Calculated properties

SnSiO4 (Cmmm), +1.6% uniaxial strain along [100], other dimensions held
functional: DFT-PBEsol
remark: without LO-TO splitting
highest zone-center phonon: 808 cm⁻¹